Simulation summary

r²SCAN-D4//ωB97X-D3(BJ) predicts that the gas-phase ligand exchange WH2Cp2 + AlH3 → WH3Cp + AlH2Cp (remark: not checked against measurements; a ground state's spin is unsure; strong spin-orbit coupling is left out) has a heat of reaction ΔH at 298 K of 227.8 kJ mol⁻¹. PW6B95-D3(BJ)//ωB97X-D3(BJ) predicts that the gas-phase protolysis RuCp2 + HCOOH → Ru(HCOO)Cp + CpH (remark: the same calculation in ωB97M-V missed its lab check on transition metals' reaction enthalpies) has a heat of reaction ΔH at 298 K of 200.9 kJ mol⁻¹. PW6B95-D3(BJ)//ωB97X-D3(BJ) gives the vapor-phase oxidative addition (OA) step RhCl(PF3)2 + CH4 → RhH(CH3)Cl(PF3)2 (remark: the same calculation in ωB97M-V missed its lab check on transition metals' reaction enthalpies) a heat of reaction ΔH at 298 K of 52.4 kJ mol⁻¹. r²SCAN-D4//PBE0-D3(BJ) predicts that the gas-phase reaction SiEt4 + HF → SiEt3F + C2H6 has a heat of reaction at 298 K (ΔH, negative if exothermic) of -158.1 kJ mol⁻¹. PBE0-D3(BJ) predicts that the gas-phase reaction WHF3 → WF2 + HF (remark: not checked against measurements; spin-orbit coupling is treated only roughly; a ground state's spin is unsure) has a heat of reaction at 298 K (ΔH, negative if exothermic) of 260.1 kJ mol⁻¹ and a reaction entropy ΔS$_{r}$ (298 K, 1 bar) of 106 J/(mol K). ωB97M-V//PBE0-D3(BJ) gives the gas-phase reaction Al(CH3CH(CH2)CH3)2(EtCp) → Al(CH3CH(CH2)CH3)2 + EtCp (remark: not checked against measurements) a ΔH$_{rxn}$ at 298 K of 349.5 kJ mol⁻¹. r²SCAN+rVV10//PBE0-D3(BJ) gives the gas-phase reaction Al(CH3CH(CH3)O)Cl2 → AlHCl2 + CH3C(CH3)O (remark: not checked against measurements) a ΔH$_{rxn}$ at 298 K of 181.3 kJ mol⁻¹. RPBE//PBE0-D3(BJ) gives the gas-phase reaction AlH2(CH3CH(CH3)O) → AlH3 + CH3C(CH3)O (remark: the same calculation in ωB97M-V missed its lab check) a ΔH$_{rxn}$ at 298 K of 145.8 kJ mol⁻¹. r²SCAN-D4//ωB97X-D3(BJ) predicts that the gas-phase ligand exchange VOCl3 + AlH3 → VH(O)Cl2 + AlH2Cl (remark: not checked against measurements) has a heat of reaction ΔH at 298 K of -16.5 kJ mol⁻¹. r²SCAN-D4//PBE0-D3(BJ) predicts that the gas-phase reaction ZnEt2 → ZnHEt + C2H4 (remark: not checked against measurements) has a heat of reaction at 298 K (ΔH, negative if exothermic) of 107.8 kJ mol⁻¹. ωB97M(2)//PBE0-D3(BJ) gives the gas-phase reaction Pt(CH2CHCH2)2 → Pt + CH2CHCH2CH2CHCH2 (remark: not checked against measurements; spin-orbit coupling is treated only roughly; a ground state's spin is unsure) a ΔH$_{rxn}$ at 298 K of 386.4 kJ mol⁻¹. PW6B95-D3(BJ)//ωB97X-D3(BJ) gives the gas-phase oxidative addition Ru(C2H5)Cp(CO) + CH3CH2I → Ru(C2H5)2CpI(CO) (remark: the same calculation in ωB97M-V missed its lab check on transition metals' reaction enthalpies) a heat of reaction ΔH at 298 K of -39.3 kJ mol⁻¹. r²SCAN-D4//ωB97X-D3(BJ) predicts that the gas-phase reaction SiCl(CH3)3 + Si(O)(OSiH3)2 → Si(CH3)3(OSiCl(OSiH3)2) (second reactant: a molecular model of a silanone, which is an Si=O; surface modeled: silica) (remark: not checked against measurements) has a heat of reaction ΔH at 298 K of -302.8 kJ mol⁻¹. r²SCAN-D4//PBE0-D3(BJ) predicts that the gas-phase reaction Ir(EtCp)(cod) + H2O → Ir(OH)(cod) + EtCpH (cod: 1,5-cyclooctadiene) (remark: not checked against measurements) has a heat of reaction at 298 K (ΔH, negative if exothermic) of 188.9 kJ mol⁻¹. CCSD(T)//PBE0-D3(BJ) gives the gas-phase reaction In(NMe2) → InH + MeN=CH2 (remark: not checked against measurements) a heat of reaction at 298 K (ΔH, negative if exothermic) of 143.3 kJ mol⁻¹. RPBE//PBE0-D3(BJ) gives the gas-phase reaction Ir(acac)3 → Ir(acac)2 + acac (acac: acetylacetonate) (remark: not checked against measurements) a ΔH$_{rxn}$ at 298 K of 226.7 kJ mol⁻¹. optB88-vdW//PBE0-D3(BJ) gives the gas-phase reaction RhCl(PF3)2 → Rh(PF3)2 + Cl (remark: not checked against measurements) a ΔH$_{rxn}$ at 298 K of 360.3 kJ mol⁻¹. ωB97M-V//ωB97X-D3(BJ) predicts that the gas-phase reaction HfCl4 + cyclo[NHSiH2NHSiH2] → Hf(cyclo[NSiH2NHSiH2])Cl3 + HCl (second reactant: a molecular model of a silazane ring of two Si; surface modeled: silicon nitride) (remark: not checked against measurements; a structure keeps a stray imaginary mode) has a heat of reaction ΔH at 298 K of 44.7 kJ mol⁻¹, a reaction Gibbs energy Δ$_{r}$G at 100 °C and 1 bar of 46.3 kJ mol⁻¹, a reaction Gibbs energy Δ$_{r}$G at 200 °C and 1 bar of 47.5 kJ mol⁻¹, a reaction Gibbs energy Δ$_{r}$G at 300 °C and 1 bar of 48.7 kJ mol⁻¹ and a reaction Gibbs energy Δ$_{r}$G at 400 °C and 1 bar of 50.0 kJ mol⁻¹. PBE0-D3(BJ) gives the gas-phase reaction Bi(OiPr)3 + NH3 → Bi(NH2)(OiPr)2 + iPrOH (remark: not checked against measurements) a heat of reaction at 298 K (ΔH, negative if exothermic) of 35.0 kJ mol⁻¹ and a reaction entropy ΔS$_{r}$ (298 K, 1 bar) of 54 J/(mol K). ωB97M(2)//PBE0-D3(BJ) gives the gas-phase reaction CoCp(CO)2 → Co(CO)2 + Cp (remark: not checked against measurements; far from the other functionals) a ΔH$_{rxn}$ at 298 K of 474.9 kJ mol⁻¹. PW6B95-D3(BJ)//ωB97X-D3(BJ) gives the gas-phase ligand exchange NbCl5 + BH3 → NbHCl4 + BH2Cl (remark: not checked against measurements) a heat of reaction ΔH at 298 K of 3.5 kJ mol⁻¹. ωB97M-V//PBE0-D3(BJ) predicts that the gas-phase reaction HfF3 → HfF2 + F (remark: not checked against measurements) has a ΔH$_{rxn}$ at 298 K of 638.0 kJ mol⁻¹. PBE0-D3(BJ) predicts that the gas-phase reaction NbMe5 + H2O → NbMe4(OH) + CH4 (remark: not checked against measurements) has a heat of reaction at 298 K (ΔH, negative if exothermic) of -156.3 kJ mol⁻¹ and a reaction entropy ΔS$_{r}$ (298 K, 1 bar) of -3 J/(mol K). r²SCAN-D4//PBE0-D3(BJ) gives the gas-phase reaction Nb(NMe2)5 → NbH(NMe2)4 + MeN=CH2 (remark: not checked against measurements) a heat of reaction at 298 K (ΔH, negative if exothermic) of 164.0 kJ mol⁻¹. ωB97M-V//ωB97X-D3(BJ) gives the gas-phase ligand exchange IrCp(CO)2 + Al(CH3)3 → Ir(CH3)(CO)2 + Al(CH3)2Cp (remark: not checked against measurements) a heat of reaction ΔH at 298 K of 169.1 kJ mol⁻¹, a reaction Gibbs energy Δ$_{r}$G at 100 °C and 1 bar of 159.6 kJ mol⁻¹, a reaction Gibbs energy Δ$_{r}$G at 200 °C and 1 bar of 157.0 kJ mol⁻¹, a reaction Gibbs energy Δ$_{r}$G at 300 °C and 1 bar of 154.2 kJ mol⁻¹ and a reaction Gibbs energy Δ$_{r}$G at 400 °C and 1 bar of 151.5 kJ mol⁻¹. rev-vdW-DF2//PBE0-D3(BJ) gives the gas-phase reaction cyclo[CH(CH2CH3)CH2CH2CH2CH2CH2] → cyclo[C(CHCH3)CH2CH2CH2CH2CH2] + H2 (remark: not checked against measurements) a ΔH$_{rxn}$ at 298 K of 101.9 kJ mol⁻¹. ωB97M-V//ωB97X-D3(BJ) predicts that the gas-phase ligand-exchange reaction TiBr$_{4}$ + Zn(C$_{2}$H$_{5}$)$_{2}$ → Ti(C$_{2}$H$_{5}$)Br$_{3}$ + Zn(C$_{2}$H$_{5}$)Br (remark: not checked against measurements) has a heat of reaction ΔH at 298 K of -41.2 kJ mol⁻¹, a reaction Gibbs energy Δ$_{r}$G at 100 °C and 1 bar of -48.1 kJ mol⁻¹, a reaction Gibbs energy Δ$_{r}$G at 200 °C and 1 bar of -50.3 kJ mol⁻¹, a reaction Gibbs energy Δ$_{r}$G at 300 °C and 1 bar of -52.5 kJ mol⁻¹ and a reaction Gibbs energy Δ$_{r}$G at 400 °C and 1 bar of -54.8 kJ mol⁻¹. r²SCAN-D4//PBE0-D3(BJ) gives the gas-phase reaction MoO2(NMe2)2 → MoO2H(NMe2) + MeN=CH2 (remark: not checked against measurements) a heat of reaction at 298 K (ΔH, negative if exothermic) of 179.7 kJ mol⁻¹. r²SCAN-D4//PBE0-D3(BJ) gives the gas-phase reaction Pt(MeCp)(CH3)3 → Pt(CH3)2 + cyclo[C(CH3)CHCH(CH3)CHCH] (remark: not checked against measurements) a ΔH$_{rxn}$ at 298 K of 150.5 kJ mol⁻¹. CCSD(T)//PBE0-D3(BJ) gives the gas-phase reaction Ti(NHMe)(OMe)3 → TiH(OMe)3 + HN=CH2 (remark: not checked against measurements) a heat of reaction at 298 K (ΔH, negative if exothermic) of 190.6 kJ mol⁻¹. r²SCAN-D4//ωB97X-D3(BJ) predicts that the gas-phase ligand-exchange reaction Ga(C$_{2}$H$_{5}$)$_{3}$ + Al(CH$_{3}$)$_{3}$ → Ga(C$_{2}$H$_{5}$)$_{2}$(CH$_{3}$) + Al(C$_{2}$H$_{5}$)(CH$_{3}$)$_{2}$ (remark: not checked against measurements) has a heat of reaction ΔH at 298 K of 3.3 kJ mol⁻¹. PBE0-D3(BJ) predicts that the gas-phase reaction Ge(OtBu)4 + H2O → Ge(OH)(OtBu)3 + tBuOH (remark: not checked against measurements) has a heat of reaction at 298 K (ΔH, negative if exothermic) of 6.6 kJ mol⁻¹ and a reaction entropy ΔS$_{r}$ (298 K, 1 bar) of 57 J/(mol K).